{"compound": "BCl3 adsorbed on 4H-SiC(000-1), with one H on each top C atom", "system": "coverage 1.02 per nm², intact", "method": "r2SCAN+rVV10", "shortest nonbonded distance from adsorbate Cl to surface H [Å]": 3.05, "largest change in B-Cl bond length on adsorption [Å]": 0.001}